Computed values

Crystal  Space group  Case  Method  Remark  Result
tetragonal Ru2Al3  I4/mmm, No. 139  Pt in solid solution, rich limits set by the pure elements or spontaneous vacancies, ignoring other compounds  DFT (r2SCAN)  this method missed its lab check; this route is in doubt  activation energy for Ru-vacancy-mediated diffusion at equilibrium under Ru-rich conditions, referenced to the most stable site 5.85 eV; activation energy for Al-vacancy-mediated diffusion at equilibrium under Ru-rich conditions, referenced to the most stable site 3.98 eV; activation energy for Ru-vacancy-mediated diffusion at equilibrium under Al-rich conditions, referenced to the most stable site 3.94 eV; activation energy for Al-vacancy-mediated diffusion at equilibrium under Al-rich conditions, referenced to the most stable site 8.45 eV
RuAl  Pm-3m  dissolved V, rich limits set by the pure elements or spontaneous vacancies, ignoring other compounds  RPBE on r²SCAN geometries  the same calculation in r2SCAN missed its lab check; this route is in doubt  activation energy for Ru-vacancy-mediated diffusion at equilibrium under Ru-rich conditions, referenced to the most stable site 5.09 eV; activation energy for Al-vacancy-mediated diffusion at equilibrium under Ru-rich conditions, referenced to the most stable site 5.59 eV; activation energy for Ru-vacancy-mediated diffusion at equilibrium under Al-rich conditions, referenced to the most stable site 1.86 eV; activation energy for Al-vacancy-mediated diffusion at equilibrium under Al-rich conditions, referenced to the most stable site 7.43 eV
RuTi  Pm-3m  dissolved Re, rich limits set by the pure elements or spontaneous vacancies, ignoring other compounds  PBEsol on r²SCAN geometries  the same calculation in r2SCAN missed its lab check  activation energy for Ru-vacancy-mediated diffusion at equilibrium under Ru-rich conditions, referenced to the most stable site 7.17 eV; activation energy for Ru-vacancy-mediated diffusion at equilibrium under Ti-rich conditions, referenced to the most stable site 5.66 eV